* α-As2Te3, C dopant on an As site (CAs), Wyckoff position 4i, 3-fold coordinated by Te, average bond length 2.67 Å: r2SCAN+rVV10 with HSE06 band edges (remark: a lower state may be missing; spin-orbit coupling matters here, and is left out; a charge may not be stable; this method missed its lab check) transition level above valence band (0/-1) 0.71 eV, transition level below conduction band (0/-1) 0.05 eV